Computed values

LuAl3 (space group Pm-3m, No. 221), C interstitial complexed with a Lu vacancy defect (C_i–Vac_Lu) | PBEsol + defect scattering theory (remark: not checked against measurements) | dρ_0/dc (c → 0) 21.0 μΩ cm per at.%
α-NbO2, substitutional F on the O site (F_O), on the 16f site with 3 Nb neighbours at a mean 2.08 Å | DD-RSH-CAM | nearest-neighbour F–Nb distance, charge state +1 2.12 Å | off-center displacement of F (charge state +1) 0.03 Å | nearest-neighbour F–Nb distance, charge state 0 2.14 Å | off-center displacement of F (charge state 0) 0.08 Å
pristine Mo(110), band of the umbrella of CH3 bonded to Si (one mode per cell) at the reacting site after the step SiMe3(NMe2) → SiMe3* + NMe2*, 1.1 nm² cell | r2SCAN+rVV10 (remark: not checked against measurements; the product may have lower forms) | surface-normal component of the infrared intensity per cell 1.4 km/mol
alpha-quartz GeO2, substitutional Y on the Ge site complexed with substitutional Y on the Ge site (Y_Ge–Y_Ge), charge -1, spin 1/2, about C1 symmetry, nucleus: O with 2 Ge at 1.73 to 1.80 Å, 2.53 Å from the atom with the most spin | r2SCAN on HSE06 geometries (remark: this charge is never the stable one; in a test radical the isotropic part was over 25% off the all-electron value) | isotropic hyperfine parameter a for ¹⁷O 2.00 MHz | anisotropic ¹⁷O hyperfine coupling constant b (A∥ = a + 2b) -10.3 MHz
AlF3, F primary knock-on atom (PKA), α-AlF3 structure, bonded to 2 Al, 176-atom cell at 0 K, kicked about 3° off [0001], 54° from pointing at a bonded neighbour, on a line that passes 0.8 Å from the F atom 4.1 Å ahead, one trajectory after a recoil of 15.7 eV | PBEsol on r2SCAN geometries (remark: not checked against measurements) | stored defect energy after relaxation 5.27 eV
isolated slab with 6 metal-atom layers built from bulk ferroelectric Pca21 HfO2 in the (001) orientation, polar axis c, 1×2 cell, with 2 × (OH⁻ added on the positive face and H⁺ added on the negative face), doped with 2 N for O and 1 O vacancy per 52 Å² cell, dopants in the outermost cation layer at the polarization's positive face | r2SCAN+rVV10 (remark: not checked against measurements; includes a lasting rearrangement of the host) | shortest N–V_O distance 5.01 Å | d_min(N–N) 3.50 Å | shortest distance from O vacancy to N 3.99 Å | mean per-bond change in bond vector at large distances from the dopants 0.01 Å
zircon-type HfSiO4, substitutional N on the O site complexed with substitutional P on the Si site (N_O–P_Si), charge 0, Cs symmetry, local vibrational mode: the highest of 2, mainly a stretch of P-N | r2SCAN meta-GGA (remark: its lab check passed, but had no case like this) | harmonic frequency 1204 cm-1 | harmonic wavenumber after ¹⁴N → ¹⁵N isotopic substitution at the defect N atom 1178 cm-1
AlTi (space group P4/mmm, No. 123), freestanding 3.01 nm (111) film, indices of the four-atom cell, 13 atomic layers | r2SCAN meta-GGA (remark: this method missed its lab check on elements' work functions; magnetic here, unlike the bulk, perhaps spuriously) | electron work function 4.35 eV
ZrB2 (space group P6/mmm, No. 191), mode I cleavage on (10-11), AlB2-type structure, cut between atomic planes 1.45 Å apart, with B outermost on both sides | r2SCAN meta-GGA | rigid decohesion energy at an opening of 1.05 Å 4.063 J/m² | rigid decohesion energy at an opening of 1.4 Å 5.097 J/m² | rigid decohesion energy at an opening of 1.9 Å 5.855 J/m² | rigid decohesion energy at an opening of 2.6 Å 6.175 J/m² | rigid decohesion energy at an opening of 3.6 Å 6.303 J/m² | rigid separation energy in the large-separation limit 6.341 J/m²
O interstitial near the interfaces of a Hf0.5Zr0.5O2/SiO2/Si(001) gate stack, 0.1 Å into the Si from interface 4, the lower (001) face of Si against SiO2, bonded to 2 Si at charge 0, bonded to 2 Si at charge -2 | HSE06 hybrid DFT (remark: one site in one model; one charge is only metastable; the defect moves or rebonds away from this site; not converged with the cell's size; this method missed its lab check; includes rebonding) | configuration coordinate displacement ΔQ for the 0/-1 transition 10.4 amu^½ Å
amorphous gallium zinc oxide with an atomic Ga:Zn ratio of 1:1, 11 O atoms (those within 4 Å of the defect) at an O vacancy (charge 0; the missing O was bonded to 4 Zn; nearest metals Zn at 1.8 Å, Zn at 1.8 Å, Zn at 1.9 Å, Zn at 3.0 Å and Ga at 3.3 Å) | r2SCAN meta-GGA (remark: not checked against measurements; a learned potential made the glass) | mean O 1s binding energy shift in the initial-state approximation, relative to the same atoms without the defect -0.05 eV
β-Si3N4, substitutional Ag on the Si site (Ag_Si), charge 0, spin 3/2, about Cs symmetry, nucleus: Ag with 4 N at 1.97 to 2.05 Å, part of the defect, 1.97 Å from the atom with the most spin | HSE06 hybrid DFT | Voronoi spin population of the atom 0.721 electrons | integrated s spin density inside the atomic PAW sphere -0.012 electrons | p contribution to the site's PAW-sphere spin magnetisation 0.033 electrons | d-orbital spin population in the atom's PAW sphere 0.658 electrons | f-projected spin magnetization within the atom's PAW sphere 0.004 electrons